HSE run on Sc3AgIn2 (space group P-3m1), (10-10) surface, 8.5 Å film finished: theoretical bandgap energy = 0.00 eV
HSE run on (001)-oriented Bi₂SSe₂ surface (space group Pnma), film thickness 11.5 Å finished: theoretical bandgap energy = 1.83 eV
HSE06+D3 run on NaTaOCl4 (space group C2/m), sheet, 1 layer finished: theoretical bandgap energy = 4.22 eV
HSE run on AgCaSb (space group Pnma) finished: theoretical bandgap energy = 0.46 eV
HISS run on Cd₂AgCe (space group Fm-3m) finished: theoretical bandgap energy = 0.00 eV
HISS run on (100)-oriented RuLaGe surface (space group P4/nmm), film thickness 12.9 Å finished: theoretical bandgap energy = 0.00 eV
HSE12s run on ScInSnF6 (space group P3) finished: theoretical bandgap energy = 4.17 eV
HSE run on (10-10)-oriented Al₃Cu₂PtZr₃ surface (space group P-62m), film thickness 17.0 Å finished: theoretical bandgap energy = 0.00 eV